Computed values

* USbS in P4/nmm: DFT-r2SCAN calculated band gap with SOC 0.00 eV